Calculated properties

Within transition-state theory on optB88-vdW//r2SCAN+rVV10, the reaction O-H* + BCl3 → O-BCl2* + HCl on non-crystalline SiO2 with 4.1 surface OH groups per square nanometer (surface cell area 1.45 nm², p = 10 Pa) (remark: r2SCAN+rVV10 missed its lab check on sticking probabilities; one patch of a glass that a learned potential made; the slab has a lower form) is found to have a log10 of the net rate per site in s⁻¹ at 150 °C, ignoring competing reactions of 4.4, a log10 of the net rate per site in s⁻¹ at 250 °C, ignoring competing reactions of 4.1, a log10 of the net rate per site in s⁻¹ at 350 °C, ignoring competing reactions of 3.7 and a log10 of the net rate per site in s⁻¹ at 450 °C, ignoring competing reactions of 3.3.
Within DFT-r2SCAN, an O atom (bonded to 3 Ga; to 2 Ga without the defect; 3.64 Å from the defect) at interstitial H (charge -1; as a hydroxyl; nearest metals Ga at 2.5 Å, Ga at 2.6 Å, Zn at 2.6 Å, Ga at 2.8 Å and Zn at 2.9 Å) in amorphous InGaZnO4 (cooled at 270 K/ps) (remark: such values missed their lab check; a learned potential made the glass; it may ionize in a larger cell; metals trap two of the electrons, and in HSE06 such forms are almost never as stable as charge +1) is found to have a NQCC C_Q for ¹⁷O of 5.21 MHz and an EFG tensor asymmetry of 0.24.